First-principles data

Compound, Symmetry, System, Functional, Remark, Result
Mg2SnZn2Te5, I-4m2, -, PBEsol, -, hole eff. mass (directional harmonic avg.) 0.797 m_e
orthorhombic MnPb4, Fmmm, "(001) biaxial strain, ε = +1%", PBEsol, not the ground state, maximum spin magnetic moment on a single atom 3.427 μB; strain energy 1.767 meV/atom; mean in-plane stress (negative in compression) 1.091 GPa
Sr2P2O2Se3, C2/m, -, HSE06, -, ρ 4.339 g/cm³; average nearest-neighbor distance 2.141 angstrom; unit-cell parameter a 13.25 angstrom; unit-cell parameter b 3.831 angstrom; cell parameter along the c axis 9.527 angstrom; conventional unit cell angle β 126.8 degrees
Cu2CdGeSeS3, P1, P1 order with 50% unlike pairs, BLYP, doubtful: it includes the strain energy of another functional's geometry, energy measured from that of the Cm ordering with an unlike-pair fraction of 67% 17.04 meV/atom
KAlSe2, I4/mcm, -1.2% biaxial strain in the (001) plane, r2SCAN, -, mean atomic volume 25.6 A^3/atom
orthorhombic Zr2Te, Cmcm, "(010) biaxial strain, ε = +1.5%", PBEsol, -, average DOS within approximately ±0.2 eV of the Fermi level 0.745 states/eV per atom; strain energy 5.329 meV/atom; mean in-plane stress (negative in compression) 2.593 GPa
TaAgGa2, P4/mmm, -, r2SCAN, -, "second-order elastic constant C13 109.5 GPa; second-order elastic constant C33 215.0 GPa; second-order elastic constant C44 54.05 GPa; Poisson's ratio ν_H in the Hill approximation 0.327; v_L (polycrystal) 4.473 km s⁻¹; speed of sound (shear waves, polycrystal) 2.267 km s⁻¹"
monoclinic La2Pd2Au3, C2/m, "(010)-plane biaxial strain: +1.5%, cell clamped out of plane", vdW-DF-cx, -, average DOS within approximately ±0.2 eV of the Fermi level 0.452 states/eV per atom
rhombohedral CoPd2PtS6, R-3, -, HISS, -, calculated band gap 0.00 eV
rhombohedral Cd5Zn2Se2Te5, R3m, -, r2SCAN, -, unit-cell parameter a 4.457 angstrom; cell parameter along the c axis 76.92 angstrom; ρ 5.606 g/cm³; average nearest-neighbor distance 2.702 angstrom
orthorhombic Sr4Co5Pd3Sn2Ge6, Fmm2, -, r2SCAN, -, formation energy per atom -0.39 eV/atom
tetragonal ordered Mg0.125Zn0.875Te, I-42m, -, r2SCAN, -, formation energy per atom -0.62 eV/atom
rhombohedral Pt3PdTe8, R-3m, -, LDA, doubtful: it includes the strain energy of another functional's geometry, formation energy per atom -0.34 eV/atom
tetragonal VFeCoGa, P4_2/mmc, -, MACE-MPA-0 (machine-learned potential), -, energy difference ΔE with respect to the F-43m ordered configuration -33.15 meV/atom
monoclinic Li2MgZrSeS3, Pm, -, PBEsol, -, "speed of sound (shear waves, polycrystal) 3.148 km s⁻¹; Debye temperature from elastic constants 396.4 K"
SrMn2Al9, P6/mmm, -, PET-OMat-S (machine-learned potential), doubtful: it relaxed to a cell whose proportions differ from the given one's by over 8%, bulk modulus B 65 GPa
PuPd, Pnma, -, r2SCAN, -, total magnetic moment per atom 2.76 μB per atom
tetragonal SrTaNO2, P4mm, -, r2SCAN, -, effective mass of electrons 0.52 m_e
tetragonal Zr4N2O5, I4cm, "(110) biaxial strain, ε = +1%", r2SCAN, -, out-of-plane strain ε_⊥ for the (110) orientation -0.812 %
Ca4NiSe5, R-3m, -, PBEsol, -, total magnetic moment per atom 0.20 μB per atom
rhombohedral Ti4AlC2N3, R3m, -, r2SCAN, -, mean atomic volume 9.6 A^3/atom
orthorhombic TbPtC2, Amm2, -, PBEsol, -, average DOS within approximately ±0.2 eV of the Fermi level 1.904 states/eV per atom; mean magnitude of the group velocity on the Fermi surface 0.690 10⁵ m/s; electron spin polarization in an energy window around E_F -89.99 %; maximum spin magnetic moment on a single atom 5.740 μB
Ca3Ag2Ga, P4/mmm, -, PBEsol, -, formation energy per atom -0.35 eV/atom
monoclinic Hf2TiPd4As4, Pm, -, PET-OMAD-S (machine-learned potential), -, lowest zone-centre optic mode frequency (negative when imaginary) 75.24 cm^-1